ordered Mg0.5Cd0.5TiO3 [No. 146] by DFT-PBE → E_f -2.56 eV/atom
ordered HfSe1.5S0.5 [No. 8] by PBE+D3(BJ) → theoretical density 7.346 g/cm³, mean distance to the closest neighbouring atom 2.603 angstrom, cell length a 13.61 angstrom, cell parameter along the b axis 3.691 angstrom, length of lattice vector c 6.380 angstrom, ∠(a, c) of the conventional cell 117.9 degrees